Calculated properties

According to rev-vdW-DF2, the reaction cyclo[C(CH2CH3)CH2CH2CH2CH2CH]* → cyclo[C(CH2CH3)CH2CH2CH2CHCH]* + H* on Ru(10-15) has a C-H separation at the saddle point for the dissociating bond of 1.44 Å, a rigid-slab imaginary frequency at the first-order saddle point, given as a positive number of 736 cm^-1, a transition-state net Bader charge of the adsorbate of -0.25 e and a zero-point vibrational energy correction to the forward reaction barrier of -0.10 eV.